r²SCAN+rVV10 run on Ga4SnSb2S (space group I-42m), (211) surface finished: surface energy per unit area = 0.68 J/m²